{"compound": "Y₂Ni₃Si₅", "space_group": "Ibam", "method": "r²SCAN", "stiffness matrix element C11 [GPa]": 241, "stiffness matrix element C12 [GPa]": 111, "stiffness matrix element C13 [GPa]": 95.0, "stiffness matrix element C22 [GPa]": 237, "stiffness matrix element C23 [GPa]": 89.1, "stiffness matrix element C33 [GPa]": 226}
{"compound": "LaBiO₂Te", "space_group": "I4mm", "method": "r²SCAN", "stiffness matrix element C11 [GPa]": 151, "stiffness matrix element C12 [GPa]": 45.7, "stiffness matrix element C13 [GPa]": 41.3, "stiffness matrix element C33 [GPa]": 97.9, "stiffness matrix element C44 [GPa]": 2.3, "stiffness matrix element C66 [GPa]": 50.9}
{"compound": "Sr₂Co(PO₄)₂", "space_group": "P2₁/c", "method": "r²SCAN+U", "stiffness matrix element C11 [GPa]": 142, "stiffness matrix element C12 [GPa]": 46.0, "stiffness matrix element C13 [GPa]": 59.0, "stiffness matrix element C22 [GPa]": 111, "stiffness matrix element C23 [GPa]": 51.6, "stiffness matrix element C33 [GPa]": 134}
{"compound": "MgZn₂As₂", "space_group": "P3̄m1", "method": "r²SCAN", "stiffness matrix element C11 [GPa]": 139, "stiffness matrix element C12 [GPa]": 49.1, "stiffness matrix element C13 [GPa]": 30.9, "stiffness matrix element C33 [GPa]": 131, "stiffness matrix element C44 [GPa]": 24.2, "stiffness matrix element C14 [GPa]": -6.2}
{"compound": "YPd7Si2", "space_group": "I4/mmm", "method": "r²SCAN", "stiffness matrix element C11 [GPa]": 224, "stiffness matrix element C12 [GPa]": 152, "stiffness matrix element C13 [GPa]": 106, "stiffness matrix element C33 [GPa]": 248, "stiffness matrix element C44 [GPa]": 37.4, "stiffness matrix element C66 [GPa]": 93.4}
{"compound": "HfNbAl6", "space_group": "P4/mmm", "method": "r²SCAN", "stiffness matrix element C11 [GPa]": 237, "stiffness matrix element C12 [GPa]": 96.5, "stiffness matrix element C13 [GPa]": 49.5, "stiffness matrix element C33 [GPa]": 259, "stiffness matrix element C44 [GPa]": 111, "stiffness matrix element C66 [GPa]": 146}
{"compound": "K₆HgS₄", "space_group": "P6₃mc", "method": "r²SCAN+rVV10", "stiffness matrix element C11 [GPa]": 44.2, "stiffness matrix element C12 [GPa]": 22.1, "stiffness matrix element C13 [GPa]": 17.7, "stiffness matrix element C33 [GPa]": 29.1, "stiffness matrix element C44 [GPa]": 11.2}
{"compound": "Ca₂FePtO₆", "space_group": "C2/m", "method": "r²SCAN+U", "stiffness matrix element C46 [GPa]": -13.7}
{"compound": "InCrSbF6", "space_group": "P1", "method": "r²SCAN+U+rVV10", "stiffness matrix element C24 [GPa]": 4.2, "stiffness matrix element C25 [GPa]": -1.5, "stiffness matrix element C26 [GPa]": 0.3, "stiffness matrix element C34 [GPa]": 9.0, "stiffness matrix element C35 [GPa]": -1.3, "stiffness matrix element C36 [GPa]": 0.0}
{"compound": "KBrF6", "space_group": "R-3m", "method": "r²SCAN", "stiffness matrix element C11 [GPa]": 35.9, "stiffness matrix element C12 [GPa]": 18.0, "stiffness matrix element C13 [GPa]": 9.1, "stiffness matrix element C33 [GPa]": 43.7, "stiffness matrix element C44 [GPa]": 7.2, "stiffness matrix element C14 [GPa]": 0.4}
{"compound": "La₄ZnSn₈", "space_group": "Pmm2", "method": "r²SCAN", "stiffness matrix element C11 [GPa]": 108, "stiffness matrix element C12 [GPa]": 44.3, "stiffness matrix element C13 [GPa]": 37.3, "stiffness matrix element C22 [GPa]": 90.4, "stiffness matrix element C23 [GPa]": 41.1, "stiffness matrix element C33 [GPa]": 70.3}
{"compound": "Zr5S2", "space_group": "C2/c", "method": "r²SCAN", "stiffness matrix element C46 [GPa]": -12.3}
{"compound": "TaV₃Mo₄", "space_group": "Pmmm", "method": "r²SCAN", "stiffness matrix element C44 [GPa]": 115, "stiffness matrix element C55 [GPa]": 53.9, "stiffness matrix element C66 [GPa]": 39.8}
{"compound": "RbBe₄(BO₃)₃", "space_group": "Pnma", "method": "r²SCAN", "stiffness matrix element C44 [GPa]": 47.2, "stiffness matrix element C55 [GPa]": 66.3, "stiffness matrix element C66 [GPa]": 92.9}
{"compound": "HfTi₆Mn₂", "space_group": "C2/m", "method": "r²SCAN", "stiffness matrix element C46 [GPa]": -6.0}
{"compound": "NbSi", "space_group": "Cmcm", "method": "r²SCAN", "stiffness matrix element C44 [GPa]": 96.9, "stiffness matrix element C55 [GPa]": 154, "stiffness matrix element C66 [GPa]": 104}
{"compound": "NbRuRhIr", "space_group": "Pmmm", "method": "r²SCAN", "stiffness matrix element C44 [GPa]": 218, "stiffness matrix element C55 [GPa]": 225, "stiffness matrix element C66 [GPa]": 231}
{"compound": "η2-CuAl", "space_group": "C2/m", "method": "r²SCAN", "stiffness matrix element C11 [GPa]": 215, "stiffness matrix element C12 [GPa]": 66.7, "stiffness matrix element C13 [GPa]": 79.7, "stiffness matrix element C22 [GPa]": 254, "stiffness matrix element C23 [GPa]": 77.0, "stiffness matrix element C33 [GPa]": 235}
{"compound": "C₁₁H₁₁ClN₂O₂S", "space_group": "P1̄", "method": "r²SCAN+rVV10", "stiffness matrix element C45 [GPa]": 1.6, "stiffness matrix element C46 [GPa]": -1.7, "stiffness matrix element C56 [GPa]": 0.0}
{"compound": "Ba2Nd2Cu2Ti2O11", "space_group": "P4/mmm", "method": "r²SCAN", "stiffness matrix element C11 [GPa]": 307, "stiffness matrix element C12 [GPa]": 119, "stiffness matrix element C13 [GPa]": 83.4, "stiffness matrix element C33 [GPa]": 189, "stiffness matrix element C44 [GPa]": 71.3, "stiffness matrix element C66 [GPa]": 113}
{"compound": "Ti₄CoNi", "space_group": "F4̄3m", "method": "r²SCAN", "stiffness matrix element C11 [GPa]": 228, "stiffness matrix element C12 [GPa]": 117}
{"compound": "scheelite-type barium molybdate", "method": "r²SCAN", "stiffness matrix element C11 [GPa]": 97.7, "stiffness matrix element C12 [GPa]": 56.3, "stiffness matrix element C13 [GPa]": 45.0, "stiffness matrix element C33 [GPa]": 86.0, "stiffness matrix element C44 [GPa]": 28.6, "stiffness matrix element C66 [GPa]": 34.0}
{"compound": "MnCu₅Al₆", "space_group": "Immm", "method": "r²SCAN", "stiffness matrix element C11 [GPa]": 260, "stiffness matrix element C12 [GPa]": 112, "stiffness matrix element C13 [GPa]": 31.5, "stiffness matrix element C22 [GPa]": 152, "stiffness matrix element C23 [GPa]": 114, "stiffness matrix element C33 [GPa]": 244}
{"compound": "Ba2PdSb2", "space_group": "C2/m", "method": "r²SCAN+rVV10", "stiffness matrix element C44 [GPa]": 23.5, "stiffness matrix element C55 [GPa]": 24.9, "stiffness matrix element C66 [GPa]": 15.9, "stiffness matrix element C15 [GPa]": -5.5, "stiffness matrix element C25 [GPa]": -0.1, "stiffness matrix element C35 [GPa]": -5.3}